First-principles data

Calculations on Ti(CH2) adsorbed on Si/Ti-terminated C54-TiSi2(131) (axes a < b < c) with rev-vdW-DF2 yield a Ti-H bond length within the adsorbate of 2.10 Å.